DFT results

Task: estimate the r²SCAN+rVV10 result for Be3 Po1 Te2 (P3m1, #156).
Answer: magnetic moment 0.0 μB per atom

Task: estimate the r2SCAN result for Nb2 O1 Sc1 (P4/nmm, #129).
Answer: density 6.92 g/cm³, energy above competing phases 127 meV/atom, cohesive energy 6.41 eV/atom and states at Fermi level 0.85 per eV per atom

Task: estimate the SCAN result for Nd2MnN2 (I4/mmm) (remark: 4f moments left out).
Answer: magnetic moment 0.0 μB per atom

Task: estimate the r²SCAN, averaged at 300 K, over all directions result for Al1 In1 Mg1 O8 Zn4 (Pm, #6).
Answer: mean hole mass 2.09 mₑ

Q: What does r2SCAN give for Al1 Na1 O5 Sr1 Ti1 (C2, #5)?
A: The volume is 12 Å³ per atom.

Q: What does r2SCAN give for Mo2 O14 Rb1 V3 (Cm, #8)?
A: The density is 3.48 g/cm³, the energy above competing phases is 53 meV/atom and the cohesive energy is 5.58 eV/atom.

Q: What does r²SCAN+rVV10 give for Cu1 Li2 P1 (F$\bar{4}$3m, #216)?
A: The share of the positive part of the expansion at 300 K that modes with a negative Grüneisen parameter cancel, by r2SCAN is 0.00 % and the product of Young's modulus and the square of r2SCAN's mean linear expansion at 300 K with dispersion forces is 89.0 J/(m³ K²).

Task: estimate the r2SCAN result for B2 Hf2 N1 (R$\bar{3}$m, #166).
Answer: resistivity at 300 K of a square wire 8 nm wide in r2SCAN 25.9 μΩ cm

Task: estimate the HSE06 result for O9 Ta2 Zr2 (Pm, #6).
Answer: volume 14 Å³ per atom

Q: What does r2SCAN give for CrMn4Cu2Al5Si6 (R-3m)?
A: The formation energy is -0.1 eV per atom.

Q: What does r²SCAN, for the best-conducting or the mean polarisation give for Ca1 Ga1 N1 (P4/nmm, #129) (remark: above a zero of ε1 at 2.27 eV that is too damped to count)?
A: The energy of the lowest plasmon for the best-conducting or the mean polarisation is 12.57 eV.

Q: What does r²SCAN+DMFT at 600 K with no U on the anions, paramagnetic, from the conductivity under 0.5 eV give for N3 Sc1 Ti2 (Immm, #71) (double counting: following, bands: r2scan, kelvin: 600, wavelength: 633)?
A: The plasma energy of the conductivity under 0.5 eV by DMFT is 5.95 eV.